Simulation summary

LAK with a full core hole on r2SCAN geometries gives an O atom (neighbours Zn at 1.96 Å (which has 4 O), In at 2.08 Å (5 O), In at 2.15 Å (6 O), Zn at 2.26 Å (4 O)) in a-InZnO (In:Zn = 1:3) (pristine, quenched model 5, 1 eV broadening, energies calibrated against the measured ZnO peak) (remark: not checked against measurements; a learned potential made the glass) an O K-edge absorption intensity at the top of peak 1 of 3 (as a cross section) of 1.03 Mb, a σ_peak (O K-edge, 2nd of 3 peaks) of 0.69 Mb and an absolute height of the 3rd of 3 oxygen K-edge absorption peaks of 0.59 Mb.
r2SCAN with a full core hole predicts that an O atom (neighbours Zn at 1.88 Å (which has 3 O), Zn at 1.93 Å (4 O), In at 2.01 Å (4 O); 3.39 Å from the defect) at an O vacancy (charge +2; the missing O was bonded to 2 In and 1 Zn; nearest metals Zn at 2.8 Å, In at 2.9 Å, Zn at 3.2 Å, In at 3.3 Å and Ga at 3.6 Å) in InGaZnO₄ (amorphous, low density, 5.53 g/cm³) (spectrum broadened by 1 eV, photon energies calibrated using the experimental ZnO peak) (remark: not checked against measurements; a learned potential made the glass) has an O K-edge absorption intensity at the top of peak 1 of 3 (as a cross section) of 0.98 Mb, a σ_peak (O K-edge, 2nd of 3 peaks) of 0.75 Mb and an absolute height of the 3rd of 3 oxygen K-edge absorption peaks of 0.53 Mb.
r2SCAN with half a core hole gives an O atom (neighbours Ga at 1.95 Å (which has 5 O), Zn at 2.11 Å (3 O), In at 2.34 Å (5 O), In at 2.36 Å (6 O), In at 2.46 Å (5 O); 2.1 Å from the defect) at an O vacancy (charge 0; the missing O was bonded to 2 In and 1 Zn; nearest metals Zn at 1.3 Å, In at 2.1 Å, In at 2.2 Å, Ga at 2.9 Å and Ga at 3.0 Å) in amorphous In-Ga-Zn oxide (In:Ga:Zn = 2:1:3) (1 eV broadening, energy scale calibrated to ZnO's measured peak) (remark: not checked against measurements; a learned potential made the glass) an O K-edge absorption intensity at the top of peak 1 of 4 (as a cross section) of 0.99 Mb, a σ_peak (O K-edge, 2nd of 4 peaks) of 0.92 Mb, an absolute height of the 3rd of 4 oxygen K-edge absorption peaks of 0.90 Mb and an oxygen K-edge X-ray absorption cross section at peak 4 of 4 of 0.55 Mb.
r2SCAN with a full core hole gives an O atom (neighbours Ga at 1.79 Å (which has 4 O), Zn at 1.89 Å (4 O), Zn at 1.98 Å (4 O)) in amorphous Ga-Zn oxide (Ga:Zn = 2:1) (defect-free, quenched sample 7, 1 eV broadening, energy scale calibrated to ZnO's measured peak) (remark: not checked against measurements; a learned potential made the glass) an O K-edge absorption intensity at the top of peak 1 of 2 (as a cross section) of 0.91 Mb and a σ_peak (O K-edge, 2nd of 2 peaks) of 1.05 Mb.
r2SCAN with a full core hole gives an O atom (neighbours In at 2.09 Å (which has 5 O), In at 2.13 Å (4 O), In at 2.29 Å (6 O), In at 2.30 Å (6 O); 2.55 Å from the defect) at an O vacancy (charge +2; the missing O was bonded to 3 In; nearest metals In at 2.2 Å, In at 2.5 Å, Ga at 2.7 Å, Zn at 2.7 Å and Zn at 2.8 Å) in a-InGaZnO (In:Ga:Zn = 2:1:1) (spectrum broadened by 1 eV, photon energies calibrated using the experimental ZnO peak) (remark: not checked against measurements; a learned potential made the glass; includes a lasting rearrangement of the glass) an O K-edge absorption intensity at the top of peak 1 of 2 (as a cross section) of 1.11 Mb and a σ_peak (O K-edge, 2nd of 2 peaks) of 0.74 Mb.
r2SCAN with a full core hole predicts that an O atom (neighbours Ga at 1.96 Å (which has 5 O), Zn at 1.98 Å (4 O), In at 2.07 Å (5 O), In at 2.48 Å (6 O)) in a-InGaZnO (In:Ga:Zn = 2:3:1) (pristine, quenched model 2, 1 eV broadening, energies calibrated against the measured ZnO peak) (remark: not checked against measurements; a learned potential made the glass) has an O K-edge absorption intensity at the top of peak 1 of 3 (as a cross section) of 0.94 Mb, a σ_peak (O K-edge, 2nd of 3 peaks) of 0.75 Mb and an absolute height of the 3rd of 3 oxygen K-edge absorption peaks of 0.46 Mb.
LAK with a full core hole on r2SCAN geometries gives an O atom (of a hydroxyl; neighbours Ga at 1.84 Å (which has 4 O), Ga at 1.89 Å (5 O); H at 1.027 Å; 1.03 Å from the defect) at interstitial H (charge +1; as a hydroxyl; nearest metals Ga at 2.3 Å, Ga at 2.5 Å, In at 2.8 Å, Ga at 2.8 Å and In at 3.3 Å) in a-InGaO (In:Ga = 1:5) (spectrum broadened by 1 eV, photon energies calibrated using the experimental ZnO peak) (remark: not checked against measurements; a learned potential made the glass; includes a lasting rearrangement of the glass) an O K-edge absorption intensity at the top of peak 1 of 2 (as a cross section) of 0.72 Mb and a σ_peak (O K-edge, 2nd of 2 peaks) of 1.32 Mb.
r2SCAN with half a core hole predicts that an O atom (of a hydroxyl; neighbours Ga at 1.89 Å (which has 4 O), In at 2.33 Å (6 O), In at 2.35 Å (6 O); H at 1.003 Å; 1.0 Å from the defect) at interstitial H (charge +1; as a hydroxyl; nearest metals Ga at 2.3 Å, In at 2.4 Å, Ga at 2.6 Å, In at 3.0 Å and In at 3.4 Å) in a-InGaO (In:Ga = 2:1) (spectrum broadened by 1 eV, photon energies calibrated using the experimental ZnO peak) (remark: not checked against measurements; a learned potential made the glass) has an O K-edge absorption intensity at the top of peak 1 of 3 (as a cross section) of 0.80 Mb, a σ_peak (O K-edge, 2nd of 3 peaks) of 1.05 Mb and an absolute height of the 3rd of 3 oxygen K-edge absorption peaks of 1.09 Mb.